First-principles data

According to PBEsol, GaBN2 [P-4m2] (ε_[110] = -1%, uniaxial) (remark: doubtful: the result may have an error that comes from the set-up or the analysis) has an average electron effective mass of 0.46 m0.
At the r2SCAN level, Cs2CrF5 [P4/mmm] (remark: doubtful) shows an average electron effective mass of 1.48 m0.
At the rVV10 level, C10H8BrN3O2 [P21/m] ((001)-plane biaxial strain: +2%) (remark: doubtful) shows an average electron effective mass of 8.45 m0.
At the MS2 level, CSe2 [P42/mnm] shows an average electron effective mass of 1.37 m0.
According to vdW-DF3-opt2, Sr3Ca5Ni2S12 [R32] has an average electron effective mass of 0.54 m0.
At the PBEsol level, Li8TeSe3O16 [P2] shows an average electron effective mass of 0.76 m0.
According to r2SCAN, wolframite InTaO4 [P2/c] (+1% biaxial strain in the (010) plane) has an average electron effective mass of 1.05 m0.
At the r2SCAN level, Cs2Tl3I2Br3 [C2/m] shows an average electron effective mass of 0.89 m0.
According to r2SCAN, Mg2Cd3S3Se2 [Imm2] has an average electron effective mass of 0.19 m0.
At the HSE06 level, Ag2MgSiO4 [I-4] (at a pressure of 8 GPa) shows an average electron effective mass of 0.40 m0.
At the PBEsol level, Cs2KRbMg2Cd2Sb4 [Fmm2] (+1.2% uniaxial strain along [100]) (remark: doubtful: the gap is so narrow that the bands may be inverted) shows an average electron effective mass of 0.14 m0.
At the PBEsol level, Yb2CN2Cl2 [C2/m] shows an average electron effective mass of 1.00 m0.